Computed values

We ran r²SCAN+rVV10 with HSE06 band edges on P31c Si3N4(10-10) on Pnnm FeAs2(010) and found that its valence band offset Ev(Si3N4) − Ev(FeAs2) is -1.42 eV and its conduction band offset Ec(Si3N4) − Ec(FeAs2) is 3.40 eV.

We ran r²SCAN+rVV10 with HSE06 band edges on the SrBi2O4(100)/BaHfN2(001) interface and found that its valence band offset Ev(SrBi2O4) − Ev(BaHfN2) is -2.91 eV and its conduction band offset Ec(SrBi2O4) − Ec(BaHfN2) is -1.52 eV.

When the BaCu2O2(001)/rhombohedral CuAlO2(01-12) interface is calculated with r²SCAN+rVV10 with HSE06 band edges, the valence band offset Ev(BaCu2O2) − Ev(CuAlO2) is -0.28 eV and the conduction band offset Ec(BaCu2O2) − Ec(CuAlO2) is -1.20 eV.

We ran r²SCAN+rVV10 with HSE06 band edges on the MgAl2O4(110)/Ga2AsP(100) [zincblende (110)] interface and found that its valence band offset Ev(MgAl2O4) − Ev(Ga2AsP) is -3.87 eV and its conduction band offset Ec(MgAl2O4) − Ec(Ga2AsP) is 1.64 eV.

We ran r²SCAN+rVV10 with HSE06 band edges on the FeSi2(110)/Cu2MgSiS4(010) interface and found that its valence band offset Ev(FeSi2) − Ev(Cu2MgSiS4) is 1.41 eV and its conduction band offset Ec(FeSi2) − Ec(Cu2MgSiS4) is -0.07 eV.

We ran r²SCAN+rVV10 on the Si3Ge(110) [diamond structure (100)]/ZnSiAs2(100) interface, fit 2 (remark: not checked against measurements) and found that its valence band offset Ev(Si3Ge) − Ev(ZnSiAs2) is -0.07 eV and its conduction band offset Ec(Si3Ge) − Ec(ZnSiAs2) is -0.94 eV.

We ran r²SCAN+rVV10 with HSE06 band edges on the trigonal La2O3(0001)/AgAuF4(112) interface and found that its valence band offset Ev(La2O3) − Ev(AgAuF4) is 0.54 eV and its conduction band offset Ec(La2O3) − Ec(AgAuF4) is 3.51 eV.

We ran r²SCAN+rVV10 with HSE06 band edges on the KI(100)/ferroelectric orthorhombic ZrO2(100) interface and found that its valence band offset Ev(KI) − Ev(ZrO2) is 1.58 eV and its conduction band offset Ec(KI) − Ec(ZrO2) is 0.79 eV.